Simulation summary

Task: estimate the r2SCAN+rVV10 result for Sr2Ga2Se5 [Pbca].
Answer: V/N 26 Å3/atom